First-principles data

La₂NiRh₃Si₄ (space group #115); DFT-r2SCAN; plasma frequency 3.83 eV; rms Fermi velocity 3.81 ×10⁵ m/s; resistivity times mean free path 14.2 ×10⁻¹⁶ Ω m²; lowest plasma frequency 1.97 eV; highest plasma frequency 4.48 eV; resistivity times mean free path along best axis 10.5 ×10⁻¹⁶ Ω m²
Zr3Fe8Cu (space group R3m); DFT-r2SCAN; plasma frequency 2.61 eV; rms Fermi velocity 2.31 ×10⁵ m/s; resistivity times mean free path 19.3 ×10⁻¹⁶ Ω m²; lowest plasma frequency 2.38 eV; highest plasma frequency 2.71 eV; resistivity times mean free path along best axis 18.0 ×10⁻¹⁶ Ω m²
Zr6IrC4 (space group Cmcm); DFT-r2SCAN; plasma frequency 2.28 eV; rms Fermi velocity 3.53 ×10⁵ m/s; resistivity times mean free path 36.9 ×10⁻¹⁶ Ω m²; lowest plasma frequency 1.67 eV; highest plasma frequency 3.07 eV; resistivity times mean free path along best axis 22.5 ×10⁻¹⁶ Ω m²
ScTiPd₄ (space group #63); DFT-r2SCAN; plasma frequency 3.26 eV; rms Fermi velocity 3.49 ×10⁵ m/s; resistivity times mean free path 17.4 ×10⁻¹⁶ Ω m²; lowest plasma frequency 2.23 eV; highest plasma frequency 4.30 eV; resistivity times mean free path along best axis 10.4 ×10⁻¹⁶ Ω m²